| crystal | theory | remark | result |
|---|---|---|---|
| gas-phase reaction GeH3Ph → GeH3 + Ph | ωB97M-V//PBE0-D3(BJ) | not checked against measurements | BDE_298 362.9 kJ/mol; ΔGr at 298 K and 1 bar 316 kJ/mol; ΔGr at 500 K and 1 bar 284 kJ/mol; ΔGr at 700 K and 1 bar 251 kJ/mol |
| gas-phase electron-impact dissociative ionization Co(SiCl3)(CO)2 + e⁻ → Co(SiCl3)(CO)⁺ (rearranged) + CO + 2e⁻ | r2SCAN-D4//ωB97X-D3(BJ) | not checked against measurements; a ground state's spin is unsure | thermochemical threshold at 0 K 8.67 eV |